crystal, method, remark, result
BaZrO3–BaZrxSn1−xO3 (x = 0.75) heterointerface grown on BaZr0.5Sn0.5O3(001), a dielectric-dependent hybrid+SOC, -, valence band offset ΔEv (positive if lower in BaZr0.75Sn0.25O3) 0.0111 eV; theoretical band gap of BaZrO3 5.24 eV; theoretical band gap of BaZr0.75Sn0.25O3 5.50 eV
MgS–InP heterointerface grown on In0.75Ga0.25P(110), HSE06+SOC, -, valence band offset ΔEv (positive if lower in InP) -2.08 eV; theoretical band gap of MgS 4.26 eV; theoretical band gap of InP 1.43 eV
InP1−xSbx (x = 0.8125)–Zn0.0625Cd0.5625Mg0.375Te heterointerface grown on MgTe(110), HSE06+SOC, a layer has next to no gap, valence band offset ΔEv (positive if lower in Zn0.0625Cd0.5625Mg0.375Te) 0.869 eV; theoretical band gap of InP0.1875Sb0.8125 0.0267 eV; theoretical band gap of Zn0.0625Cd0.5625Mg0.375Te 1.87 eV
In0.0625Al0.75Ga0.1875N–InxAl1−xN (x = 0.0625) heterointerface grown on AlN(0001), HSE06+SOC, this method failed a lab check: barrier for holes, valence band offset ΔEv (positive if lower in In0.0625Al0.9375N) 0.241 eV
SrZrO3–BaxPb1−xZrO3 (x = 0.5) heterointerface grown on PbSnO3(001), a dielectric-dependent hybrid+SOC, -, valence band offset ΔEv (positive if lower in Ba0.5Pb0.5ZrO3) -0.940 eV; theoretical band gap of SrZrO3 5.91 eV; theoretical band gap of Ba0.5Pb0.5ZrO3 4.08 eV
Al0.625Ga0.375As0.875P0.125–Ge1−xSnx (x = 0.0625) heterointerface grown on Ge(110), HSE06+SOC, -, valence band offset ΔEv (positive if lower in Ge0.9375Sn0.0625) -1.21 eV; theoretical band gap of Al0.625Ga0.375As0.875P0.125 1.97 eV; theoretical band gap of Ge0.9375Sn0.0625 0.482 eV
KNbO3–KxNa1−xSbO3 (x = 0.5) heterointerface grown on K0.5Na0.5SbO3(001), a dielectric-dependent hybrid+SOC, -, valence band offset ΔEv (positive if lower in K0.5Na0.5SbO3) 0.581 eV; theoretical band gap of KNbO3 2.99 eV; theoretical band gap of K0.5Na0.5SbO3 2.58 eV
β-Al0.25In0.25Ga1.5O3–β-AlxIn1−xGaO3 (x = 0.5) heterointerface grown on β-Al0.25In0.25Ga1.5O3(010), a dielectric-dependent hybrid+SOC, this method failed a lab check: barrier for holes, valence band offset ΔEv (positive if lower in β-Al0.5In0.5GaO3) -0.179 eV
β-Al0.25In0.25Ga1.5O3–β-(AlxGa1−x)2O3 (x = 0.125) heterointerface grown on β-Al0.75In0.25GaO3(−201), a dielectric-dependent hybrid+SOC, this method failed a lab check: barrier for holes, valence band offset ΔEv (positive if lower in β-Al0.25Ga1.75O3) 0.0964 eV
β-AlIn0.25Ga0.75O3/β-Al0.75Ga1.25O3 on β-Ga2O3(010), a dielectric-dependent hybrid+SOC, this method failed a lab check: barrier for holes, valence band offset ΔEv (positive if lower in β-Al0.75Ga1.25O3) -0.0932 eV
ZnO–CdxZn1−xO (x = 0.0625) heterointerface grown on Mg0.3125Zn0.6875O(0001), HSE06+SOC, this method failed a lab check: barrier for holes, valence band offset ΔEv (positive if lower in Cd0.0625Zn0.9375O) -0.0386 eV
ZnO–MgxZn1−xO (x = 0.1875) heterointerface grown on Mg0.3125Zn0.6875O(0001), HSE06+SOC, this method failed a lab check: barrier for holes, valence band offset ΔEv (positive if lower in Mg0.1875Zn0.8125O) 0.140 eV
SrZr0.25Hf0.75O3/PbHf0.25Ti0.75O3 on PbHf0.25Ti0.75O3(001), a dielectric-dependent hybrid+SOC, -, valence band offset ΔEv (positive if lower in PbHf0.25Ti0.75O3) -1.38 eV; theoretical band gap of SrZr0.25Hf0.75O3 6.16 eV; theoretical band gap of PbHf0.25Ti0.75O3 2.51 eV
Ge/Al0.1875Ga0.8125As0.1875P0.375Sb0.4375 on GaAs(110), HSE06+SOC, -, valence band offset ΔEv (positive if lower in Al0.1875Ga0.8125As0.1875P0.375Sb0.4375) 0.280 eV; theoretical band gap of Ge 0.711 eV
β-In0.25Ga1.75O3/β-Al1.25In0.25Ga0.5O3 on β-Al0.25Ga1.75O3(−201), a dielectric-dependent hybrid+SOC, this method failed a lab check: barrier for holes, valence band offset ΔEv (positive if lower in β-Al1.25In0.25Ga0.5O3) 0.289 eV
GaN–In0.1875Al0.5Ga0.3125N heterointerface grown on GaN(0001), HSE06+SOC, this method failed a lab check: barrier for holes, valence band offset ΔEv (positive if lower in In0.1875Al0.5Ga0.3125N) 0.126 eV
SrTiO3–CaTiO3 heterointerface grown on NaNbO3(001), a dielectric-dependent hybrid+SOC, -, valence band offset ΔEv (positive if lower in CaTiO3) 0.188 eV; theoretical band gap of SrTiO3 3.48 eV; theoretical band gap of CaTiO3 3.87 eV
BaZr0.5Ti0.5O3/BaZrO3 on La0.5Bi0.5LuO3(001), a dielectric-dependent hybrid+SOC, -, valence band offset ΔEv (positive if lower in BaZrO3) 0.395 eV; theoretical band gap of BaZr0.5Ti0.5O3 3.96 eV; theoretical band gap of BaZrO3 5.23 eV
BaSnO3–BaSnxGe1−xO3 (x = 0.5) heterointerface grown on PbHf0.25Sn0.75O3(001), a dielectric-dependent hybrid+SOC, -, valence band offset ΔEv (positive if lower in BaSn0.5Ge0.5O3) -0.438 eV; theoretical band gap of BaSnO3 3.28 eV; theoretical band gap of BaSn0.5Ge0.5O3 1.74 eV
AlxGa1−xN (x = 0.1875)–GaN heterointerface grown on Al0.5Ga0.5N(0001), HSE06+SOC, this method failed a lab check: barrier for holes, valence band offset ΔEv (positive if lower in GaN) -0.155 eV
β-AlInxGa1−xO3 (x = 0.5)–β-Al0.25In0.5Ga1.25O3 heterointerface grown on β-AlIn0.5Ga0.5O3(001), a dielectric-dependent hybrid+SOC, this method failed a lab check: barrier for holes, valence band offset ΔEv (positive if lower in β-Al0.25In0.5Ga1.25O3) -0.206 eV
PbZrxGe1−xO3 (x = 0.75)–LaxY1−xLuO3 (x = 0.5) heterointerface grown on SrZr0.25Sn0.75O3(001), a dielectric-dependent hybrid+SOC, -, valence band offset ΔEv (positive if lower in La0.5Y0.5LuO3) 0.109 eV; theoretical band gap of PbZr0.75Ge0.25O3 3.13 eV; theoretical band gap of La0.5Y0.5LuO3 6.44 eV
SrSnxTi1−xO3 (x = 0.25)–YxBi1−xScO3 (x = 0.5) heterointerface grown on SrTiO3(001), a dielectric-dependent hybrid+SOC, -, valence band offset ΔEv (positive if lower in Y0.5Bi0.5ScO3) -1.09 eV; theoretical band gap of SrSn0.25Ti0.75O3 3.81 eV; theoretical band gap of Y0.5Bi0.5ScO3 4.16 eV
PbHfO3–CaxPb1−xHfO3 (x = 0.5) heterointerface grown on PbHfO3(001), a dielectric-dependent hybrid+SOC, -, valence band offset ΔEv (positive if lower in Ca0.5Pb0.5HfO3) -0.132 eV; theoretical band gap of PbHfO3 3.48 eV; theoretical band gap of Ca0.5Pb0.5HfO3 4.42 eV